Formula & Space group & System & Method & E$_{vac}$ − E$_{F}$ [eV] \\
\hline
AlCuPt & No. 216 & (110) surface, thickness t = 10.2 Å & r²SCAN+SOC & 4.51 \\
Cu$_{2}$NiMo & No. 99 & (110) surface, thickness t = 3.7 Å & HSE12s & 4.42 \\
NbV6Mo2 & - & (001) film, about 9 Å thick (on the ordered crystal's own axes) & HSE06 hybrid DFT & 3.67 \\
Al$_{4}$YMg & No. 164 & (10-10) surface, thickness t = 4.8 Å & GAM & 3.52 \\
Al$_{3}$ZnTi$_{2}$ & No. 65 & (100) surface, thickness t = 5.8 Å & HSE06 hybrid DFT & 4.10 \\
Rh3Sn & I4/mmm & (100) surface, 7.9 Å film & SCAN+rVV10 & 4.80 \\
Y2NiIn & P4/mmm & (110) surface, 9.6 Å film & r2SCAN meta-GGA & 3.33 \\
Al$_{5}$ZnSc$_{6}$ & No. 65 & (010) surface, thickness t = 7.1 Å & DFT-LDA & 4.27 \\